NiLaO3(11-20) surface (R-3c, no. 167), film thickness 5.4 Å by PBEsol+DMFT -> largest instantaneous moment of a d shell 1.376 μB